DFT results

compound; space group; method; remark; result; lab value
molybdenum monophosphide; P-6m2; r2SCAN meta-GGA; -; "mass per unit volume 7.31 g/cm³; crystal binding energy relative to isolated atoms 5.21 eV per atom; N(EF) 0.368 per eV per atom"; density = 7.34 g/cm³ (hexagonal, 298 K)
four-coordinate vacancy next to Sr in HfO₂ (Δμ(O) = −3 eV); -; VASP (PBEsol, Makov-Payne); -; "thermal ionisation energy of the first trapped electron 1.23 eV; structural relaxation energy associated with the first electron 1.03 eV; effective correlation energy U 0.552 eV"; -
indium-doped GeO₂ with a dopant concentration of 10^15 cm⁻³, annealed at 1000 °C after growth at 1000 °C, an anion share of 0.9 and a hydrogen partial pressure of 10^0 bar; -; VASP (PBEsol with hybrid band edges); hydrogen from H2 or its compound with the anion, whichever gives it the lower chemical potential; acceptor level EA 0.112 eV; -
MgLiH₃; R3c; r2SCAN meta-GGA; -; electronic part of the relative permittivity at the r²SCAN level 3.61; -
SiO2: α-quartz with 1 N and 1 O added, in charge state −2, structure 6b40b6; -; our DFT code (PBEsol); -; energy relative to the initial configuration -0.60 eV; -
AlCu₄La; Cmmm; r2SCAN meta-GGA; -; "mass per unit volume 7.17 g/cm³; energy above the convex hull of competing phases -4 meV atom⁻¹; crystal binding energy relative to isolated atoms 4.13 eV per atom; N(EF) 0.48 per eV per atom"; -
Pt3Cd; Pm-3m; GGA-PBE; -; net magnetization 0.00 μB/atom; -
PdYTe(110) slab; F-43m; r²SCAN+rVV10; -; E_surf 0.59 J m⁻²; -
BaZn(CO3)2; R-3; DD-r²SCANH with spin-orbit coupling; -; calculated VBM–CBM gap 8.08 eV; -
MoVLiO₆; Cm; r²SCAN+U; -; net magnetization 0.00 μB/atom; -
ThYN₂(001) slab; I4₁/amd; r2SCAN meta-GGA; -; E_surf 1.15 J m⁻²; -
Al₄ThC₄; I4/m; HSE06 hybrid DFT; -; calculated VBM–CBM gap 0.41 eV; -
RhAgO₂; P6₃/mmc; HSE06 hybrid DFT; -; calculated lowest direct bandgap 2.47 eV; -
BiPd₂Ca₅; I4/mcm; r2SCAN meta-GGA; -; "mass per unit volume 4.52 g/cm³; energy above the convex hull of competing phases 18 meV atom⁻¹; crystal binding energy relative to isolated atoms 3.34 eV per atom; N(EF) 0.52 per eV per atom"; -
Ge5O6F8; C2/m; r²SCAN+rVV10; -; formation enthalpy -2.23 eV per atom; -
cadmium metasilicate; R-3; r2SCAN meta-GGA; -; "mass per unit volume 6.05 g/cm³; energy above the convex hull of competing phases 151 meV atom⁻¹; crystal binding energy relative to isolated atoms 5.07 eV per atom"; CdSiO3 (rhombic): density = 4.93 g/cm³